breaking of the Ge-O bond in a cluster model of GeO, Ge(OH)-OGeOH, by HF with H<sub>3</sub>O⁺ participation in the aqueous phase, with 3 extra water molecules treated explicitly, 1 mol L⁻¹ preassembled etchant, via an associative pathway
functional: B3LYP-D4/C-PCM
remark: this method missed its lab check
increase in Gibbs energy at 25 °C across the pair of points setting the barrier in ωB97M-V: 26.5 kJ mol⁻¹

the aqueous cleavage of the Ge-O bond of Ge(OH)-OGeOH (a cluster model of GeO) by HF, 3 further explicit waters, etchant at 1 mol/L, associative path
functional: B3LYP-D4/C-PCM
remark: this method missed its lab check; rough, as its top isn't a saddle
increase in Gibbs energy at 25 °C across the pair of points setting the barrier in ωB97M-V: 18.3 kJ mol⁻¹

aqueous-phase scission of the hafnium–oxygen bond in HfF<sub>3</sub>-OHf(OH)<sub>3</sub> (a molecular model for HfO<sub>2</sub>) by the OH⁻ ion, 3 additional explicit water molecules, 1 M etchant, hydrolysis
functional: B3LYP-D4/C-PCM
remark: this method missed its lab check; the metal has fewer neighbors than in many solids, so may react far more easily than its film; the metal may hold too few waters; ωB97M-V's barriers on metals are below measured ones; forms with a further bridge, which can be much lower, were left out
increase in Gibbs energy at 25 °C across the pair of points setting the barrier in ωB97M-V: 61.9 kJ mol⁻¹

aqueous oxidation of the Si-Si bond of SiF3-SiH2BH3⁻ (a cluster model of boron-doped silicon) by HO2⁻, stepwise oxidative pathway, 1 M etchant, 3 added explicit waters
functional: B3LYP-D4/C-PCM
remark: this method missed its lab check; continuum solvation is poor at so high a charge
increase in Gibbs energy at 25 °C across the pair of points setting the barrier in ωB97M-V: 18.3 kJ mol⁻¹